Calculated properties

Within r²SCAN+U, monoclinic Ca2CeNbO6 in Pc, #7 is found to have a saturation magnetisation μ_0M_s of 0.086 T. monoclinic Rb2MoO4 was studied in DFT (r2SCAN), where its E_form equals -2.27 eV atom⁻¹. Experimentally, it has a formation enthalpy of -1493.7 kJ/mol, or -2.2116 eV/atom. Within r²SCAN+rVV10, cubic YIrBi in F-43m, #216 is found to have a mean Y Bader volume of 15.6 Å3, a mean Ir Bader volume of 28.1 Å3 and a mean Bi Bader volume of 29.2 Å3. Within DFT (r2SCAN), hexagonal Sc3CuGa3Ge2 in P-62m, #189 is found to have a calculated band gap E_g of 0.00 eV. poitevinite (CuSO4·H2O) was studied in hybrid DFT (HSE06), where its maximum absolute site-projected moment within Cu spheres equals 0.79 Bohr magnetons. orthorhombic ZnBrCl in Cmc2_1, #36 was studied in r²SCAN+rVV10, where its nearest-neighbour Zn–Cl distance equals 2.27 Å and its nearest-neighbour Zn–Br distance equals 2.41 Å. trigonal MgHgUI6 in P312, #149 was studied in r²SCAN+rVV10, where its valence band effective density of states N_v at 300 K equals 8.3e+18 per cm³, its spacing between the uppermost valence band and the next one of like spin equals 0.55 eV and its energy offset to the valence-band maximum of the other spin channel equals 0.18 eV. CaSb in P-62m was studied in r²SCAN+rVV10, where its optical dielectric constant (real part, 633 nm) equals 2.8 and its imaginary relative permittivity (2nk) at 633 nm equals 3.3. Within DFT (r2SCAN), monoclinic Pd5Cu in C2/m, #12 (remark: metallic, and in good metals electrons carry most of the heat) is found to have a bulk-to-shear modulus ratio of 3.24, a speed of sound (longitudinal) of 4.72 km s⁻¹, a S-wave velocity V_S of 2.21 km s⁻¹, a mean sound velocity v_m of 2.49 km s⁻¹, a θ_D of 304 K and a κ_min of 0.86 W/m-K. Within r²SCAN+U+rVV10, monoclinic MnICl in P2_1/c, #14 is found to have a mean atomic volume of 29.4 Å3/atom. Within DFT (r2SCAN), Ca3Ag4Al2 in C2/m is found to have a reflection dip wavelength λ_dip of 740 nm and a reflectance at the dip of 64 %. Within DFT (r2SCAN), Nb2Mn3Si in P63/mmc is found to have a 450 nm reflectance of 57 %, a 550 nm reflectance of 57 %, a 633 nm reflectance of 62 % and a 650 nm reflectance of 61 %. NbMnIr2 in P4/mmm was studied in DFT (r2SCAN), where its Im ε_inter at ħω = 3 eV equals 32 and its Im ε_inter at ħω = 5 eV equals 11. Within r²SCAN+rVV10, cubic ordered AlSb0.25As0.75 in P-43m, #215 is found to have a bulk-to-shear modulus ratio of 1.75, a speed of sound (longitudinal) of 5.68 km s⁻¹, a S-wave velocity V_S of 3.23 km s⁻¹, a mean sound velocity v_m of 3.60 km s⁻¹, a θ_D of 370 K and a κ_min of 0.81 W/m-K. orthorhombic V3Co4B7 in Cmcm, #63 was studied in DFT (r2SCAN), where its DOS(E_F) equals 0.55 per eV per atom. Within DFT (r2SCAN), Ba4SrAg5 in P4/mmm is found to have a worst-axis ρ_0λ of 17.9 ×10⁻¹⁶ Ω m². Within DFT (r2SCAN), tetragonal ordered Ba0.875Sr0.0625Ca0.0625 in P4/mmm, #123 is found to have a magnetic moment of 0.04 μ_B/atom. Within DFT (r2SCAN), rhombohedral LaRh2Ir in R-3m, #166 is found to have a mean atoms-in-molecules (AIM) charge on La of 1.50 e, a mean atoms-in-molecules (AIM) charge on Rh of -0.44 e and a mean atoms-in-molecules (AIM) charge on Ir of -0.62 e. Yb3AuIn3Ge2 in P-62m was studied in DFT (r2SCAN), where its absolute value of the nuclear quadrupole coupling constant of germanium equals 59.7 MHz and its Ge NQR frequency ν_NQR (highest line) equals 9.95 MHz. TaMnSi in Amm2 was studied in DFT (r2SCAN) (remark: metallic, and in good metals electrons carry most of the heat), where its bulk-to-shear modulus ratio equals 1.51, its speed of sound (longitudinal) equals 5.52 km s⁻¹, its S-wave velocity V_S equals 3.28 km s⁻¹, its mean sound velocity v_m equals 3.63 km s⁻¹, its θ_D equals 448 K and its κ_min equals 1.2 W/m-K. Within r²SCAN+U+rVV10 shifted to the HSE06 gap, monoclinic KSr2MnBr8 in P2/m, #10 is found to have a refractive index n for 589 nm light polarised at 29° to the c axis of 1.73, a refractive index along the b axis at 589 nm of 1.94 and a refractive index at 589 nm for light polarized at 31° to a of 2.06. Within DFT (r2SCAN), UTeS in Pnma is found to have a largest on-site spin moment (sphere-integrated) of 1.99 Bohr magnetons and a ΔE (lowest non-altermagnetic order minus lowest altermagnetic order) of -8.0 meV per magnetic atom. Within DFT (r2SCAN), rhombohedral Ca2Y2Rh3 in R-3m, #166 is found to have a Ca-site V_zz of -1.52 ×10²¹ V/m², a Ca quadrupolar asymmetry parameter η_Q of 0.00, an absolute value of the nuclear quadrupole coupling constant of calcium of 1.50 MHz, a Ca NQR frequency ν_NQR (highest line) of 0.322 MHz, an Y-site V_zz of 4.26 ×10²¹ V/m² and an Y quadrupolar asymmetry parameter η_Q of 0.00. tetragonal MgCoRh2 in P4/mmm, #123 was studied in DFT (r2SCAN) (remark: metallic, and in good metals electrons carry most of the heat), where its bulk-to-shear modulus ratio equals 1.92, its speed of sound (longitudinal) equals 5.60 km s⁻¹, its S-wave velocity V_S equals 3.10 km s⁻¹, its mean sound velocity v_m equals 3.46 km s⁻¹, its θ_D equals 427 K and its κ_min equals 1.1 W/m-K. Within r²SCAN+U, monoclinic MnV5O12 in C2, #5 is found to have a single-crystal elastic constant C11 of 112 GPa, a single-crystal elastic constant C12 of 50.6 GPa, a single-crystal elastic constant C13 of 43.3 GPa, a single-crystal elastic constant C22 of 92.7 GPa, a single-crystal elastic constant C23 of 37.9 GPa and a single-crystal elastic constant C33 of 114 GPa. Within DFT (r2SCAN), cubic Th11Ru12C18 in I-43m, #217 is found to have a mean Th Bader volume of 20.3 Å3, a mean Ru Bader volume of 16.4 Å3 and a mean C Bader volume of 11.6 Å3. triclinic C17H15N3 in P-1, #2 was studied in r²SCAN+rVV10, where its electron effective mass equals 3.90 m_0. Within DFT (r2SCAN), FeNi2P in Pnma is found to have a worst-axis ρ_0λ of 28.9 ×10⁻¹⁶ Ω m² and a current spin polarisation P of 64 %. Within DFT (r2SCAN), orthorhombic Mg2Ga6Sn in Imm2, #44 is found to have a Ga 4s electron count per atom (filled states) of 1.2, an occupied Ga 4s band center relative to the Fermi level of -6.44 eV, a Ga 4p electron count per atom (filled states) of 2.4, an occupied Ga 4p band center relative to the Fermi level of -3.48 eV, a Sn 5s electron count per atom (filled states) of 1.5 and an occupied Sn 5s band center relative to the Fermi level of -6.25 eV. orthorhombic MgMnF4 in Cmmm, #65 was studied in r²SCAN+U, where its saturation magnetisation μ_0M_s equals 0.81 T. monoclinic YWO4Br in C2/m, #12 was studied in DFT (r2SCAN) (remark: elastically unstable), where its D_calc equals 5.52 g cm⁻³. Within DFT (r2SCAN), tetragonal Sc4TiN4 in I4/m, #87 is found to have an absolute value of the nuclear quadrupole coupling constant of titanium of 50.4 MHz, a Ti NQR frequency ν_NQR (highest line) of 10.8 MHz, a N-site V_zz of -1.42 ×10²¹ V/m², a N quadrupolar asymmetry parameter η_Q of 0.28, an absolute value of the nuclear quadrupole coupling constant of nitrogen of 0.700 MHz and a N NQR frequency ν_NQR (highest line) of 0.574 MHz.